Simulation summary

We ran PET-OMat-S (machine-learned potential) on BaTiGa4 (space group P6/mmm) and found that its lowest Γ-point phonon frequency excluding acoustic modes (imaginary reported as negative) is -74.24 cm^-1.
We ran DFT-PBEsol on GeSiN2O (space group Cm) and found that its lowest Γ-point phonon frequency excluding acoustic modes (imaginary reported as negative) is 208.5 cm^-1.
When Cs2PdF6 (space group Fm-3m) is calculated with DFT-PBEsol, the lowest Γ-point phonon frequency excluding acoustic modes (imaginary reported as negative) is 60.11 cm^-1.
When ordered Zr0.5Ti0.5N (space group P4/mmm) is calculated with DFT-PBE, the lowest Γ-point phonon frequency excluding acoustic modes (imaginary reported as negative) is 218.8 cm^-1.
We ran PET-OMat-S (machine-learned potential) on Ta3SiGe4 (space group P-43m) and found that its lowest Γ-point phonon frequency excluding acoustic modes (imaginary reported as negative) is -61.15 cm^-1.
When ordered In0.5Al0.5Sb (space group P-4m2) (uniaxial strain ∥ [001]: +1.6%) is calculated with PET-MAD-S 1.6+D3(BJ) (machine-learned potential), the lowest Γ-point phonon frequency excluding acoustic modes (imaginary reported as negative) is 46.44 cm^-1.
When rock-salt VC (space group Fm-3m) (+2% biaxial strain in the (001) plane, other dimensions held) is calculated with DFT-PBEsol, the lowest Γ-point phonon frequency excluding acoustic modes (imaginary reported as negative) is 508.2 cm^-1.
When WZ aluminium arsenide ((0001) biaxial strain, ε = +3%) is calculated with DFT-PBEsol, the lowest Γ-point phonon frequency excluding acoustic modes (imaginary reported as negative) is 68.28 cm^-1.
We ran DFT-PBEsol on ordered ZnS0.75Te0.25 (space group P3m1) and found that its lowest Γ-point phonon frequency excluding acoustic modes (imaginary reported as negative) is 33.96 cm^-1.
When HfZrVN3 (space group P3m1) is calculated with PET-OMat-S (machine-learned potential), the lowest Γ-point phonon frequency excluding acoustic modes (imaginary reported as negative) is 115.1 cm^-1.
When ordered AlSb0.25As0.75 (space group P-43m) is calculated with PET-MAD-S 1.6 (machine-learned potential), the lowest Γ-point phonon frequency excluding acoustic modes (imaginary reported as negative) is 86.71 cm^-1.
We ran MACE-MPA-0+D3(BJ) (machine-learned potential) on Cs2CuInI6 (space group Fm-3m) and found that its lowest Γ-point phonon frequency excluding acoustic modes (imaginary reported as negative) is 17.82 cm^-1.